Calculated properties

YRhZnSi [Cmcm] by DFT-r2SCAN → density 6.67 g/cm³, energy above competing phases 13 meV/atom, cohesive energy 4.83 eV/atom, states at Fermi level 0.48 per eV per atom
Zn8Mo3O14 [P3], no spin by DFT-r2SCAN → density 5.84 g/cm³, cohesive energy 4.49 eV/atom
TaFe2As3 [Pmn21] by r²SCAN+rVV10 → density 9.51 g/cm³, energy above competing phases 42 meV/atom, cohesive energy 4.85 eV/atom, states at Fermi level 0.16 per eV per atom
RbKBa5MgFe4W2O19 [P3m1] by DFT-r2SCAN → density 5.85 g/cm³, energy above competing phases 25 meV/atom, cohesive energy 5.59 eV/atom
K3BiTe3 [P213] by r²SCAN+rVV10 → density 4.34 g/cm³, energy above competing phases -13 meV/atom, cohesive energy 2.78 eV/atom
Cr6C [C2/m] by DFT-r2SCAN → density 7.36 g/cm³, energy above competing phases 222 meV/atom, cohesive energy 3.86 eV/atom, states at Fermi level 0.67 per eV per atom
Rh2Se3 [R-3] by DFT-r2SCAN → density 7.44 g/cm³, energy above competing phases 45 meV/atom, cohesive energy 4.15 eV/atom, states at Fermi level 0.20 per eV per atom
Bi2O3 [P-1], NM calculation by r²SCAN+rVV10 → density 9.49 g/cm³, cohesive energy 3.99 eV/atom; vs experiment: Bi2O3 (P21/c): cohesive energy 3.61 eV per atom (heats of formation); Bi2O3 (monoclinic, P21/c): density 9200 kg/m³
ThOsTa2O3 [Cmme] by DFT-r2SCAN → density 13.33 g/cm³, energy above competing phases 159 meV/atom, cohesive energy 7.90 eV/atom, states at Fermi level 0.16 per eV per atom
MgMn4Ge3 [P4/nmm] by DFT-r2SCAN → density 5.81 g/cm³, energy above competing phases 54 meV/atom, cohesive energy 3.46 eV/atom, states at Fermi level 0.37 per eV per atom
LaNi2Rh5B2 [Cmmm] by DFT-PBEsol → density 10.25 g/cm³, energy above competing phases 100 meV/atom, states at Fermi level 1.12 per eV per atom
CoIn2 [P4/mmm], no spin by DFT-r2SCAN → density 8.33 g/cm³, cohesive energy 3.12 eV/atom, states at Fermi level 0.621 per eV per atom; vs experiment: CoIn2 (CuMg2 type, Fddd): density 8.68 g/cm³
CoIn2Te4 [P-3m1] by r²SCAN+rVV10 → density 6.14 g/cm³, energy above competing phases 71 meV/atom, cohesive energy 3.17 eV/atom, states at Fermi level 0.15 per eV per atom
BaLa3As3S [P63/mmc] by DFT-r2SCAN → density 5.57 g/cm³, energy above competing phases 286 meV/atom, cohesive energy 4.87 eV/atom, states at Fermi level 0.25 per eV per atom
ReN [P63/mmc] by DFT-r2SCAN → density 17.06 g/cm³, energy above competing phases 399 meV/atom, cohesive energy 5.84 eV/atom, states at Fermi level 0.43 per eV per atom
SrCaO2 [R-3m], NM calculation by DFT-r2SCAN → density 4.30 g/cm³, cohesive energy 5.46 eV/atom
MnCrF7 [P21/c] by r²SCAN+U+rVV10 → density 3.91 g/cm³, energy above competing phases 7 meV/atom
Cu5V2O9 [P-6m2] by r²SCAN+U → density 3.21 g/cm³, energy above competing phases 135 meV/atom
Tl2NiGeO5 [P-1] by r²SCAN+U → density 7.99 g/cm³, energy above competing phases 55 meV/atom
Ti5NiN [P21/m] by DFT-r2SCAN → density 5.24 g/cm³, energy above competing phases 24 meV/atom, cohesive energy 5.43 eV/atom, states at Fermi level 0.73 per eV per atom
NaFe5O8 [P4332] by r²SCAN+U → density 4.73 g/cm³, energy above competing phases -1 meV/atom
CoSe2 [Pbca] by DFT-r2SCAN → density 6.97 g/cm³, energy above competing phases 13 meV/atom, cohesive energy 3.58 eV/atom, states at Fermi level 0.27 per eV per atom; vs experiment: CoSe2 (trogtalite, Pa-3): density 7.12 g/cm³ (calculated from X-ray cell)
AgSiF6 [P-1] by DFT-r2SCAN → density 4.31 g/cm³, energy above competing phases 5 meV/atom, cohesive energy 4.18 eV/atom
Sc2Sn2O5 [P2/c] by r²SCAN+rVV10 → density 4.78 g/cm³, energy above competing phases 78 meV/atom, cohesive energy 6.04 eV/atom
Rh2Si3Bi [R-3m] by DFT-r2SCAN → density 7.67 g/cm³, energy above competing phases 371 meV/atom, cohesive energy 4.73 eV/atom, states at Fermi level 0.37 per eV per atom
Mg2FeO3 [P21/m] by r²SCAN+U → density 4.39 g/cm³, energy above competing phases 15 meV/atom
Li5BO4 [Pmmn] by DFT-r2SCAN → density 2.29 g/cm³, energy above competing phases 50 meV/atom, cohesive energy 4.78 eV/atom
Ag3GaI4 [P63/mmc] by r²SCAN+rVV10 → density 6.28 g/cm³, energy above competing phases 127 meV/atom, cohesive energy 2.53 eV/atom
SrCaMoO5 [P-1] by DFT-r2SCAN → density 4.49 g/cm³, energy above competing phases 64 meV/atom, cohesive energy 5.78 eV/atom
Cu2FeAlO5 [Cmcm] by r²SCAN+U → density 5.12 g/cm³, energy above competing phases 278 meV/atom, states at Fermi level 0.23 per eV per atom
Sn2VO4F [P21/c] by r²SCAN+rVV10 → density 5.81 g/cm³, energy above competing phases 50 meV/atom, cohesive energy 5.20 eV/atom
Y3B2 [P-6m2] by DFT-r2SCAN → density 4.78 g/cm³, energy above competing phases 59 meV/atom, cohesive energy 5.27 eV/atom, states at Fermi level 0.59 per eV per atom